Computed values

Crystal	Symmetry	Case	Method	Remark	Result
InGaZnO4	P2/m	Mn on Ga's site, Ga and Zn ordered in rows, charge +1, spin 3/2, about Cs symmetry, nucleus: O with 1 Mn at 1.78 Å and 2 Zn at 2.04 Å, 1.78 Å from the atom with the most spin	DD-PBE0 on HSE06 geometries	-	a_iso(¹⁷O) -2.21 MHz; ¹⁷O anisotropic HFCC A_aniso (A∥ = A_iso + 2A_aniso) 9.05 MHz; e²qQ/h for ¹⁷O -7.14 MHz; Voronoi spin population of the atom -0.016 electrons
bare α-Al2O3(0001)	-	O atom (bonded to O and Al of the surface) of adsorbed atomic O, coverage 0.73 per nm²	HSE06 ΔSCF on r2SCAN+rVV10 geometries	less sure, as electrons probably drifted into a level that the hole pulls down	O 1s binding energy (referenced to the vacuum level of the adsorbate-free surface, calibrated to one measured line) 536.92 eV; binding energy offset of the oxygen 1s photoemission peak from the substrate's own peak 1.69 eV
freestanding HfO2 membrane with (100) faces and 4 cation layers, derived from the tetragonal P42/nmc polymorph	-	indexed on a 3.6 × 3.6 × 5.2 Å cell, bare	r2SCAN+rVV10	not checked against measurements; the film left that phase as it relaxed, and what it became depends on the search	half the slab's total excess 2D stress along the 5.16 Å lattice vector (tensile positive) -4.05 N/m; surface excess stress per side of the slab, at right angles to the 5.16 Å cell axis (negative if compressive) 7.83 N/m; absolute in-plane excess shear stress per surface parallel to the 5.16 Å cell edge 0.02 N/m
the gas-phase dissociative ionization e⁻ + HfCl3(OiPr) → HfCl2(OiPr)⁺ + Cl + 2 e⁻	-	-	r2SCAN-D4//ωB97X-D3(BJ)	not checked against measurements	thermochemical onset at 0 K 12.27 eV
aqueous oxidation of the Si-Si bond of Si(BH3⁻)(SiH3)(OH)-SiH3 (a cluster model of silicon with boron) by peracetic acid	-	3 further explicit waters, etchant at 1 mol/L, one-step oxidation	PBE0-D3(BJ)/SMD//B3LYP-D4	this method missed its lab check; the change with temperature is unreliable	log₁₀(k_TST/s⁻¹) per bond (80 °C, [etchant] = 1 M) -2.4
clean Ru(0001)	-	etch step NF3(g) → F (on 2 Ru) + 2 F (each on 3 Ru) + N (on 1 Ru) (NF3 breaking its N-F bond), 1.01 nm² cell	rev-vdW-DF2//r2SCAN+rVV10	not checked against measurements	energy of adsorption before the reaction step (negative if bound) -0.46 eV; ΔE from the separated reactants to the product -6.64 eV
gas-phase reaction GaH2(NEtMe) → GaH2(NHMe) + C2H4	-	-	r2SCAN-D4//PBE0-D3(BJ)	not checked against measurements	one-step enthalpy of the transition state relative to the reactants at 298 K 286.1 kJ/mol
ion-pair production in the gas phase (e + CuF2 → CuF⁺ + F⁻ + e)	-	-	ωB97M-V//ωB97X-D3(BJ)	not checked against measurements	thermochemical onset at 0 K 10.77 eV
reaction of the silicon oxynitride model cluster Si(OSiH3)2(NH2)-NHSiH3 with HF in water to break the Si–N bond	-	3 further explicit waters, etchant at 1 mol/L, associative path	ωB97M-V/SMD//B3LYP-D4	this method missed its lab check; probably overstates the barrier, as another protonated group would leave first; ωB97M-V's Si-N barriers are far below those from measured etch rates	gas-phase electronic energy component of the Gibbs free energy of activation at 25 °C 39.4 kJ/mol; continuum solvation contribution to ΔG‡ at 25 °C 28.7 kJ/mol; vibrational zero-point term in the activation Gibbs energy at T = 25 °C -16.0 kJ/mol; thermal enthalpy correction to ΔG‡ (excluding ZPE) at 25 °C -4.1 kJ/mol; contribution of the entropy of activation to ΔG‡ at 25 °C (−TΔS‡) 8.6 kJ/mol
α-GaN	-	defect pair of an O-on-N substitution and a vacant Ga site, in its lowest form at each charge	HSE06	not checked against measurements	lowest principal value of the force dipole tensor at defect charge q = -2, Fermi level at the top of the valence band (positive when it dilates the crystal) 1.9 eV; middle of the three eigenvalues of the elastic dipole P, charge state q = -2, Fermi level pinned at the VBM, P > 0 for expansion 3.0 eV; largest principal value of the elastic dipole tensor in charge state -2 with the Fermi level at the VBM (positive for lattice expansion) 4.9 eV
vacant O site in amorphous In–Ga–Zn oxide (In:Ga:Zn = 2:3:1)	-	174-atom sample no. 5	HSE06 + transition-state theory with r2SCAN prefactors	a learned potential made the glass; not checked against measurements	log10 diffusion coefficient (cm²/s) of the defect with charge +2 at T = 100 °C -20.9; log10 diffusion coefficient (cm²/s) of the defect with charge +2 at T = 200 °C -16.9; log10 diffusion coefficient (cm²/s) of the defect with charge +2 at T = 300 °C -14.3; log10 diffusion coefficient (cm²/s) of the defect with charge +2 at T = 400 °C -12.5
OH-terminated SiO2(101) (α-cristobalite, single silanols, 4.9 OH nm⁻²)	-	etch step (*O)3Sn(OH) + HF(g) + H2O(g) → (*O)3SnF + H2O(g) + H2O(g) (HF replacing OH, with H2O as the proton's relay; Sn in place of the reacting Si atom), 1.63 nm² cell	HSE06-D3(BJ)//r2SCAN+rVV10	the saddle covers only a later part of the step	calculated thin-slab band gap including surface states at the transition state 5.79 eV
diamond cubic Si	Fd-3m, #227	In-vacancy complex, charge -2, spin 1/2, about C2h symmetry, nucleus: Si with 3 Si at 2.34 to 2.38 Å and 1 In at 2.81 Å, 3.76 Å from the atom with the most spin, mean of 2 alike	DD-PBE0 on HSE06 geometries	rough, as it's sensitive to the k-mesh; the isotropic part lacks core polarization	Fermi-contact hyperfine coupling a for silicon-29 22.8 MHz; silicon-29 dipolar hyperfine coupling constant (A∥ − A_iso)/2 0.49 MHz
gaseous InMe2Br	-	name: bromodimethylindium	ωB97M-V//ωB97X-D3(BJ)	-	Br 4p component of the MO emptied upon vertical ionization 60 %; C 2p component of the MO emptied upon vertical ionization 33 %; RMS radius of the orbital vacated by vertical ionization 2.2 angstrom
bare NiAl(110)	-	Si atom (in SiH3; bonded to 3 H, and to 2 Ni of the surface) of reacted SiH3Cl (split into SiH3 (on Ni) and Cl (on Al and Ni)), coverage 1.08 per nm²	RPBE ΔSCF on r2SCAN+rVV10 geometries	its lab check passed, but had no case like this; other products may be lower	Si 2p3/2 core-level binding energy relative to EF (calibrated against one experimental peak) 99.72 eV
Rh(C2H4)F5/Rh(111)	-	-	optB88-vdW//rev-vdW-DF2	the same calculation in rev-vdW-DF2 missed its lab check; some starts fell apart, so it may be short-lived	energy of formation from Rh(s), CH4(g), HF(g) and H2(g) 2.87 eV